DFT results

HSE06+D3 gives C2H6Mg [P21/c] a mean distance from the Mg site to its 2 nearest neighbours of 2.187 Å.